DFT (r2SCAN) run on C3GaTa4 (#194), He_i defect finished: binding energy E_b of one inserted He atom = -3.44 eV, ΔV_rel(He_i) = 6.3 Å^3, M_tot(host cell + one He atom) − M_tot(host cell) = 0.00 Bohr magnetons
r2SCAN+rVV10 run on AgGe2Sb3 (#9) finished: modulus of rigidity = 21 GPa, modulus of elasticity = 55 GPa
r2SCAN+rVV10 run on GeO5SnSr (#2) finished: modulus of rigidity = 49 GPa, modulus of elasticity = 127 GPa
DFT (r2SCAN) run on B16Pt15Si (#8) finished: incompressibility = 190 GPa
DFT (r2SCAN) run on Co4FeGa (#156) finished: D_calc = 8.75 g cm⁻³, formation energy with respect to competing phases = 33 meV/atom, crystal binding energy relative to isolated atoms = 4.52 eV per atom, total DOS at the Fermi energy = 0.69 per eV per atom
r2SCAN+rVV10 run on K2Se4Zn3 (#72), (123) face finished: surface energy per unit area = 0.41 J/m²
DFT (r2SCAN) run on Mn2Si2Sm (#139) finished: lowest formation energy of an A_B + B_A antisite defect pair = 2.23 eV
DFT (r2SCAN) run on La3Ni3Sn4 (#220), (310) face, no spin finished: surface energy per unit area = 0.96 J/m²
the study of a defect (r2SCAN+rVV10, against HSE06's band edges) run on Cd7Te8Zn (#216), Na_i defect finished: ΔE_f of the defect at midgap under optimal growth conditions for its formation = 0.22 eV, interstitial formation energy at mid-gap (elemental reference) = -0.98 eV
the study of a defect (r2SCAN, against HSE06's band edges) run on Al2GeN4Zn (#121), Cu_i defect finished: ΔE_f of the defect at midgap under optimal growth conditions for its formation = 4.23 eV, interstitial formation energy at mid-gap (elemental reference) = 3.85 eV
DFT (r2SCAN) run on TaPd9Ga2 (P4/mmm) finished: incompressibility = 185 GPa
r2SCAN+rVV10 run on Cu2CdSiTe3Se (Cm), (010) surface finished: surface energy per unit area = 0.64 J/m²
DFT (r2SCAN) run on Al2Mn3Th (#191) finished: largest atomic magnetic moment = 3.57 Bohr magnetons, spontaneous magnetization = 0.00 T, abs((N_↑ − N_↓)/(N_↑ + N_↓)) at E_F = 0.00 %, min(E_non-FM) − E_FM = -100 meV per magnetic atom
r2SCANh run on AgCu23Se32Ta8 (#111) finished: calculated band gap = 2.40 eV
DFT (r2SCAN) run on Au31InS16 (#166), (01-15) face (remark: perhaps lowered by a distortion) finished: surface energy per unit area = 0.43 J/m²
DFT (r2SCAN) run on C4Zr5 (#2), (1-31) face finished: workfunction = 3.38 eV